First-principles data

detailed balance with unit sticking on optB88-vdW//rev-vdW-DF2 gives Ru(0001) with adsorbed RuF₃ (remark: the same calculation in rev-vdW-DF2 missed its lab check on binding energies; some starts fell apart, so it may be short-lived) a log10 of the desorption rate constant in s⁻¹ (200 °C) of -28.2, a log10 of the desorption rate constant in s⁻¹ (300 °C) of -20.0 and a log10 of the desorption rate constant in s⁻¹ (400 °C) of -14.2.